DFT results

Crystal & System & Method & Remark & Result \\
\hline
bare anatase TiO2(001) & etch step *TiCl3 + HCl(g) → *TiCl3-Cl + H (on 1 Cl) (HCl splitting its H-Cl bond; once the site has reacted with 3 HCl), 1.28 nm² cell & HSE06-D3(BJ)//r2SCAN+rVV10 & not checked against measurements; the surface is metastable, as it has a lower form & energy of adsorption before the reaction step (negative if bound) -0.54 eV \\
pristine InP(110) surface & etch step SF6(g) → 2 F (each on 1 In) + SF4 (near the surface, with no covalent bond to it) (SF6 breaking its S-F bond), periodic surface cell, 1.47 nm² in area & HSE06-D3(BJ)//r2SCAN+rVV10 & not checked against measurements & energy of adsorption before the reaction step (negative if bound) -0.29 eV \\
bare InSb(110) & reaction H2S(g) → SH* + H* (dissociative adsorption; SH goes to the In atom and H to the Sb atom) at two bonded surface atoms (bare In and bare Sb), slab model with a 1.80 nm² lateral cell & ωB97M-V//r2SCAN+rVV10 & not checked against measurements & energy of adsorption before reaction, with negative values for bound states -0.67 eV; reaction energy relative to the separated reactants -0.34 eV; best-site reaction energy, separated reactants to product (best of the sites found) -0.63 eV \\
glassy AlOF & ligand transfer F* + Ga(CH3)3 → CH3* + GaF(CH3)2, which hands CH3 to a top Al atom (originally bonded to 4 F and 2 O), periodic surface cell, 1.39 nm² in area & rev-vdW-DF2//r2SCAN+rVV10 & not checked against measurements; one site of one small amorphous model; the starting site has a lower form & energy of adsorption before the reaction step (negative if bound) -0.65 eV; energy of reaction from the isolated reactants to the adsorbed products, without desorption -0.06 eV \\